Calculated properties

MnCrB7C (space group Pm)
functional: MACE-MPA-0 (machine-learned potential)
formation enthalpy: -0.18 eV/atom

ordered Sn0.75Ge0.25Se (space group Cm)
functional: DFT (LDA)
formation enthalpy: -0.33 eV/atom

PbTi2GeO6 (space group P4mm)
functional: MACE-MPA-0 (machine-learned potential)
formation enthalpy: -2.43 eV/atom

InCl, sheet
functional: DFT-PBE
formation enthalpy: -0.84 eV/atom

HfMnP (space group P4/nmm)
functional: DFT-PBE
formation enthalpy: -0.99 eV/atom

LiAg2Ge (space group Fm-3m)
functional: SCAN
formation enthalpy: -0.17 eV/atom

TiRuNi2Si8 (space group Cmmm)
functional: revPBE
remark: doubtful: it includes the strain energy of another functional's geometry
formation enthalpy: -0.24 eV/atom

InGaNSb (space group P3m1)
functional: DFT-PBE
formation enthalpy: 0.05 eV/atom

ordered CuBr0.5I0.5 (space group R3m)
functional: DFT-PBEsol
formation enthalpy: -0.29 eV/atom

MnPbS2 (space group C2/m)
functional: TPSS
remark: doubtful: it includes the strain energy of another functional's geometry
formation enthalpy: -0.54 eV/atom

AgScO2 (space group P3m1)
functional: MACE-MPA-0 (machine-learned potential)
formation enthalpy: -2.06 eV/atom

PdAgAl4 (space group P4/mmm)
functional: PET-OMat-S (machine-learned potential)
formation enthalpy: -0.16 eV/atom